Calculated properties

4H-silicon carbide (space group P63mc), F-Cl pair (F_i–Cl_C), polytype 4H, defect charge +2, C position with 4-fold Si coordination at 1.89 Å by r²SCAN (remark: such values missed their lab check) → initial-state shift in C 1s core-electron binding energy (ΔCEBE) from its perfect-crystal value, for a single atom 2.7 Å from the defect center 0.59 eV, carbon 1s initial-state core-level shift (CLS) in binding energy with respect to the pristine crystal, for the one atom with the lower value among 2 inequivalent types 2.8 Å from the center of the defect 0.59 eV, initial-state C 1s core-level binding energy shift relative to the pristine crystal, averaged over 2 atoms at 2.8 Å from the defect center (higher value of 2 inequivalent site types at that distance) 0.71 eV, initial-state shift in C 1s core-electron binding energy (ΔCEBE) from its perfect-crystal value, for a single atom 3.1 Å from the defect center 1.03 eV, carbon 1s initial-state core-level shift (CLS) in binding energy with respect to the pristine crystal, for the one atom with the lower value among 2 inequivalent types 3.2 Å from the center of the defect 1.04 eV, initial-state ΔE_B(C 1s) w.r.t. perfect crystal (one atom at r = 3.2 Å from defect center, higher-valued of 2 site types at this r) 1.11 eV